{"formula": "Bi2Mg3O6(OH)4", "sg": "Cm", "xc": "r2SCAN+rVV10", "average volume per atom [Å³/atom]": 10.8}
{"formula": "Ba₁₀CuB₅N₁₂", "sg": "P4/mmm", "xc": "HSE06 with spin-orbit coupling", "theoretical VBM–CBM gap [eV]": 1.80}
{"formula": "KIr₂Ge₂", "sg": "I4/mmm", "case": "(001) facet", "xc": "r²SCAN", "γ_surf [J/m2]": 0.39}
{"formula": "Ta3Ru4In2", "sg": "I4/mmm", "xc": "r²SCAN", "remark": "the magnetic order is undecided", "largest local moment [Bohr magnetons]": 0.11, "magnetisation μ_0M [T]": 0.01, "magnitude of the spin polarization at the Fermi level [%]": 6, "energy of the lowest non-ferromagnetic order relative to the ferromagnetic state [meV per magnetic atom]": -2}
{"formula": "Ti₈B₄C₅", "sg": "Pmmm", "case": "non-spin-polarized", "xc": "r²SCAN", "theoretical VBM–CBM gap [eV]": 0.00}
{"formula": "Ni₁₂Pt₁₂Si₂₂BAs", "sg": "P1", "xc": "r²SCAN", "bulk elastic modulus [GPa]": 185}
{"formula": "Ir₅Si₃", "sg": "R3̄m", "xc": "r²SCAN", "bulk elastic modulus [GPa]": 270}
{"formula": "Tl₃AsS₃", "sg": "R3m", "xc": "a search for surface states (r2SCAN+rVV10)", "theoretical portion of the bandgap spanned by surface states [eV]": 0.00, "theoretical band gap narrowing due to occupied surface states [eV]": 0.00, "theoretical intrusion of empty surface bands into the bulk gap [eV]": 0.00}
{"formula": "HfF₄", "sg": "R3m", "xc": "r2SCAN+rVV10", "mass density [g/cc]": 6.88, "signed distance to the hull of all other phases (positive above) [meV atom⁻¹]": 72, "energy of cohesion [eV per atom]": 6.09, "experiment": "HfF4 (C2/c): density = 7.1 g/cm³, cohesive energy = 5.97 eV per atom (heats of formation)"}
{"formula": "ordered Na₀.₅Li₀.₅AlTe₂", "sg": "I4̄", "xc": "G0W0 with spin-orbit coupling", "theoretical VBM–CBM gap [eV]": 3.74}
{"formula": "PtGe2", "sg": "Pa-3", "xc": "r²SCAN", "mass density [g/cc]": 10.11, "signed distance to the hull of all other phases (positive above) [meV atom⁻¹]": 111, "energy of cohesion [eV per atom]": 4.70, "electronic density of states at the Fermi level N(E_F) [per eV per atom]": 0.50}
{"formula": "Ca₆Au₅Sb", "sg": "Immm", "case": "(100) facet", "xc": "r²SCAN", "vacuum work function [eV]": 2.99}
{"formula": "YMgAlGeO₆", "sg": "C2/c", "xc": "an optimally tuned hybrid with spin-orbit coupling", "theoretical VBM–CBM gap [eV]": 6.82}
{"formula": "Cs₃Na₂GeAs₃", "sg": "C2/m", "xc": "HSE06", "theoretical smallest valence-to-conduction band separation at the same k-point [eV]": 1.53, "theoretical E_gap with SO coupling [eV]": 1.35}
{"formula": "ZnSnSiO₅", "sg": "P2₁/m", "case": "(110) facet", "xc": "r²SCAN", "γ_surf [J/m2]": 1.12}
{"formula": "NiZnAs", "sg": "P4/nmm", "xc": "r²SCAN", "bulk elastic modulus [GPa]": 117}